DFT results

Task: estimate the RPBE//r²SCAN+rVV10 result for the reaction NH3(g) → NH2* + H* (dissociative adsorption; NH2 goes to the Si adatom and H to the Si rest atom) at an adatom and the nearest rest atom (bare Si and bare Si) on clean Si(111)-2×2 with adatoms (1.54 nm² cell) (remark: r2SCAN+rVV10 missed its lab check on barriers; a spin crossing wasn't calculated; the surface has already gained unpaired spins).
Answer: ΔE‡ relative to the adsorbed reactants 0.57 eV

Q: What does rev-vdW-DF2//r²SCAN+rVV10 give for the ligand transfer F* + AlH(CH3)2 → H* + AlF(CH3)2, which hands H to a top Al atom (originally bonded to 2 O and 2 F) on amorphous Al2O3 with 7.2 F/nm² (1.11 nm² cell) (remark: r2SCAN+rVV10 missed its lab check on barriers; no saddle was found; one patch of a glass that a learned potential made; the barrier may be largely the molecule's release from another site; the surface is metastable, as it has a lower form)?
A: The reaction barrier with respect to the adsorbed reactant is 1.34 eV.

Task: estimate the HSE06-D3(BJ)//r²SCAN+rVV10 result for the reaction Hf(NMe2)4 → Hf(NMe2)3* + NMe2* (with further changes of bonds; Hf(NMe2)4 = tetrakis(dimethylamido)hafnium) on hydroxylated (-111) surface of monoclinic HfO2 with terminal and bridging OH coverages of 2.3 and 2.3 nm⁻², respectively (1.31 nm² cell) (remark: r2SCAN+rVV10 missed its lab check on barriers).
Answer: energy barrier with respect to the adsorbed state 0.80 eV and energy of the transition state with respect to the separated reactants -2.35 eV

Q: What does r²SCAN+rVV10 give for the etch step (*Si)2(*SiCl)GeCl + HCl(g) → (*Si)2GeCl2 + *SiHCl (HCl breaking the Ge-Si dimer bond) on Si0.5Ge0.5(100)-(2×1) with one Cl per dimer atom (at a site where one Ge atom starts bonded to Cl at 2.16, Si at 2.40, Si at 2.41, Si at 2.46 Å, 1.22 nm² cell) (remark: this method missed its lab check on barriers; one random arrangement of the alloy)?
A: The reaction barrier with respect to the adsorbed reactant is 1.67 eV, the ETS − E_separated reactants is 1.50 eV, the reverse activation energy is 1.34 eV and the max_(i<j) (Ej − Ei) along the reaction path is 1.67 eV.